Calculated properties

A silicon–germanium divacancy (V_{Si}–V_{Ge}) in zinc-blende Si0.5Ge0.5 (F-43m, cubic) (an ordered alloy, charge -1, spin 1/2, about C1 symmetry, nucleus: Si with 3 Ge at 2.47 to 2.61 Å and 2 Si at 2.78 to 2.82 Å, 4.41 Å from the atom with the most spin) was studied in DD-PBE0 on HSE06 geometries (remark: the ground state is unsure; sensitive to the k-mesh; rough, as it's sensitive to the k-mesh; the isotropic part lacks core polarization), where its isotropic hyperfine interaction with the ²⁹Si nucleus equals -116 MHz and its ²⁹Si dipolar hyperfine coupling T (A∥ = a_iso + 2T) equals 1.73 MHz.

Within LAK on r²SCAN geometries, an O atom (bonded to 2 In and 1 Zn; to 2 In and 2 Zn without the defect; 2.31 Å from the defect) at an O vacancy (charge +2; the missing O was bonded to 2 In and 1 Ga; nearest metals In at 2.1 Å, In at 2.3 Å, Ga at 2.7 Å, Ga at 3.3 Å and Ga at 3.9 Å) in low-density amorphous structure of InGaZnO4 at 4.75 grams per cubic centimetre (remark: such values missed their lab check; a learned potential made the glass) is found to have a C_Q(¹⁷O) of 3.65 MHz.

The anti-phase boundary on the (110) plane in AlSb (F-43m, cubic) (after a lateral shift from the ideal structure) was studied in HSE06 on r²SCAN geometries (remark: not checked against measurements), where its fault energy per unit area equals 430 mJ/m².

a 7-layer stack of BN in Ab Bc Ca Ab Bc Ca Ab stacking (anion positions in capital letters, lowest atomic plane first) was studied in r²SCAN+rVV10 (remark: not checked against measurements), where its layer 6 character of the valence-band maximum (bottom layer = 1) equals 0.00 %, its layer 7 character of the valence-band maximum (bottom layer = 1) equals 0.00 %, its CBM at M vs. vacuum (top surface) equals -1.074 eV, its layer-projected weight of the conduction band minimum (CBM) on layer 1 from the bottom equals 0.00 %, its layer-projected weight of the conduction band minimum (CBM) on layer 2 from the bottom equals 0.00 % and its layer-projected weight of the conduction band minimum (CBM) on layer 3 from the bottom equals 2 %.

Within DD-r²SCAN, a Pt-on-Zr substitution (Pt_{Zr}) in m-ZrO2 (lowest-energy structure taken separately for each charge) (remark: not checked against measurements) is found to have a (0/+1) thermodynamic transition level above the valence band edge of 1.21 eV, a pressure dependence of the (+1/0) level above E_V, d(E_T − E_V)/dP of -8 meV/GPa and a pressure coefficient of the (+1/0) transition level relative to the conduction band, as depth below the CBM of 10 meV/GPa.

Within harmonic transition-state theory on rev-vdW-DF2, breakdown of CH3C(CH)CH already adsorbed on molybdenum (321) into CH3CCH* and CH* (remark: this method missed its lab check on barriers) is found to have a log10 of the forward rate constant in s⁻¹ at 200 °C of 5.3, a log10 of the forward rate constant in s⁻¹ at 300 °C of 6.7, a log10 of the forward rate constant in s⁻¹ at 400 °C of 7.6 and a log10 k_b (s⁻¹ per site, unit coverages) at 300 °C of 1.2.

LaPd (Cmcm) ((011) top surface, current along [100], single crystal with fully diffuse surfaces) was studied in r²SCAN + a Boltzmann size-effect model (remark: not checked against measurements; its bulk resistivity comes from a calculation that missed its lab check), where its resistivity of a 5 nm wide square wire at 295 K equals 42.6 μΩ·cm, its resistivity of a 10 nm wide square wire at 295 K equals 32.7 μΩ·cm and its resistivity of a 20 nm wide square wire at 295 K equals 27.8 μΩ·cm.

A Cl interstitial defect (Cl_{i}) in RhAl (Pm-3m, cubic) (energetically preferred site, Cl with 2 Al and 4 Rh neighbors, referenced to Cl2 gas) was studied in PBEsol on rescaled r²SCAN geometries (remark: not checked against measurements; the small cell strains the interstitial, raising its energy), where its dissolution energy neglecting zero-point vibrations equals 6.68 eV and its solution energy E_sol with r²SCAN ZPE equals 6.74 eV.

Within binary-encounter-Bethe (BEB) theory on Hartree-Fock orbitals with an ωB97M-V threshold, gaseous MoCl (name: molybdenum monochloride) (remark: not checked against measurements; Hartree-Fock's electronic state may differ from DFT's) is found to have an electron-impact total ionization cross section (TICS) at 10 eV of 0.293 Å², an electron-impact total ionization cross section (TICS) at 12 eV of 0.973 Å², an electron-impact total ionization cross section (TICS) at 15 eV of 2.63 Å², an electron-impact total ionization cross section (TICS) at 20 eV of 4.88 Å², an electron-impact total ionization cross section (TICS) at 30 eV of 7.37 Å² and an electron-impact total ionization cross section (TICS) at 50 eV of 9.00 Å².

Within LAK on r²SCAN geometries, an O atom (bonded to 1 In, 1 Ga and 2 Zn; 3.00 Å from the defect) at an O vacancy (charge +2; the missing O was bonded to 1 In and 3 Zn; nearest metals In at 1.6 Å, Zn at 2.5 Å, Zn at 2.5 Å, Zn at 2.7 Å and Ga at 3.0 Å) in amorphous multicomponent oxide with In, Ga and Zn cations in a mole ratio of 1:1:4 (remark: such values missed their lab check; a learned potential made the glass) is found to have a C_Q(¹⁷O) of -2.77 MHz.

the gas-phase reaction Si(OiPr)4 → Si(OH)(OiPr)3 + propene was studied in transition-state theory on ωB97M-V//PBE0-D3(BJ) (remark: not checked against measurements), where its lg(k∞/s⁻¹) at T = 200 °C equals -13.4, its lg(k∞/s⁻¹) at T = 300 °C equals -8.5 and its lg(k∞/s⁻¹) at T = 400 °C equals -5.1.

Within HSE06 on r²SCAN+rVV10 geometries, GaN (wurtzite), Sc content 37.5% of cation sites (zero external stress, random alloy modelled by one Ga30Sc18N48 SQS) (remark: this method missed its lab check) is found to have a theoretical band gap (counting any defect levels) of 3.77 eV.